Calculated properties

HSE06+D3(BJ) gives neutral antisite Se on the I sublattice (Se_I) (3-fold site) in Sb2SSeI2 (Pm, monoclinic) (24 atoms per supercell, pure elements as reference) (remark: doubtful: it includes the strain energy of another functional's geometry) a formation energy of 1.68 eV.
PBEsol predicts that a (110) slab of Ag3Cu2 (I4/mmm, tetragonal) (t_film = 4.0 Å) (remark: doubtful) has a density of states within about 0.2 eV of the Fermi level of 0.275 states/eV per atom.
HISS predicts that Zr4CoIrPt2Cu4Al4 (I-42m, tetragonal) (remark: doubtful: it includes the strain energy of another functional's geometry) has an energy of mixing from Zr2IrPtCu2Al2 and Zr2CoPtCu2Al2 in the P-4m2 structure of -3.175 meV/atom.
MACE-MPA-0 (machine-learned potential) gives Y8C2Bi3Sb (Amm2) a transverse speed of sound in a polycrystal of 1.719 km/s and an elastic Debye temperature of 193.1 K.
LDA predicts that a (010) slab of Cu2In2Sb (C2/m, monoclinic) (t_film = 11.5 Å) has a density of states within about 0.2 eV of the Fermi level of 0.368 states/eV per atom.
DD-RSH-CAM gives a substitutional Br impurity at the S site (Br_S) (8-fold site) in Rb6HgS4 (P63mc, hexagonal) (1/16 substitution) (remark: doubtful) a net spin moment of the cell of 1 μB.
SevenNet-0 (machine-learned potential) gives Bi substituting for Zn (site 1 of 2) in β-ZnP2 (P21/c) (1 in 16) a substitution energy of 1.65 eV.
rVV10 gives a freestanding sheet of CuZnBi (Cmcm, orthorhombic) (1 layer thick) (remark: doubtful) a work function of 4.06 eV.
LDA gives BaCaZn (P4/mmm, tetragonal) a volume of 31.5 Å³/atom.
r²SCAN predicts that a neutral Y vacancy in Y2PdGe2 (P4/mbm) (30-atom cell, from the pure elements) has a formation energy of 3.21 eV.
LDA predicts that the neutral Se vacancy (V_Se) (next to 2 Cd, 2 Pb and 2 Sn) in Pb3CdSn2Se6 (P1, triclinic) (24 atoms per supercell, pure elements as reference) (remark: doubtful: it includes the strain energy of another functional's geometry) has a formation energy of 2.04 eV.
HSE06 gives a (11-20) slab of Co3Ag (P-6m2, hexagonal) (t_film = 3.9 Å) a theoretical band gap of 0.00 eV.
rev-vdW-DF2 gives a (0001) slab of Mg3Zr4 (P63/m, hexagonal) (t_film = 9.9 Å) a theoretical band gap of 0.00 eV.
MS2 gives a (100) slab of MgCdZn3Te5 (Imm2, orthorhombic) (t_film = 8.8 Å) (remark: doubtful: it includes the strain energy of another functional's geometry) a surface energy of 0.31 J/m2.
r²SCAN predicts that a substitutional Sc impurity at the Hf site (Sc_Hf) in Hf2TiNbSi8 (C222, orthorhombic) (1/8 substitution) has a density of states within about 0.4 eV of the Fermi level of 0.269 states/eV per atom.
rMS-RPBEl gives the (110) surface of Al2CS (I-42d) (10.6 Å film) a theoretical band gap of 1.56 eV.
PBEsol predicts that a substitutional Na impurity at the Sr site (Na_Sr) in ordered Sr0.25Ca0.75O (Pm-3m, cubic) (1/4 substitution) has a theoretical widest gap near the Fermi level of 3.536 eV and a theoretical gap between filled and empty levels of 0.000 eV.
r²SCAN predicts that a substitutional Cu impurity at the Rh site (Cu_Rh) in RhSn (P-3m1, trigonal) (1/18 substitution) has a density of states within about 0.4 eV of the Fermi level of 0.395 states/eV per atom.
HSE06 predicts that a (100) slab of PdAuAgIn (I-4m2, tetragonal) (t_film = 6.2 Å) has a work function of 4.32 eV.
HSE06 gives a (010) slab of SrMn2F6 (C2/m, monoclinic) (t_film = 4.1 Å) (remark: not the ground state) a magnetic moment of 1.11 μB/atom.
r²SCAN predicts that a neutral W vacancy (6-fold site) in V8W5 (R-3m) (52-atom cell) has a density of states within about 0.4 eV of the Fermi level of 0.866 states/eV per atom.
HISS predicts that a neutral C vacancy (next to 3 Si and 1 Sn) in Sn2Si5C2Ge5 (P1) (28-atom cell) has a density of states within about 0.4 eV of the Fermi level of 0.132 states/eV per atom.
HSE06 gives the (001) surface of Rh2AsSb (P21/c) (14.4 Å film) a density of states within about 0.2 eV of the Fermi level of 0.431 states/eV per atom.
HSE06+D3 gives a freestanding sheet of SrH2S2 (P-3m1, trigonal) (layer count 2) (remark: doubtful: two programs disagree under rVV10) an electron effective mass of 0.46 m_e.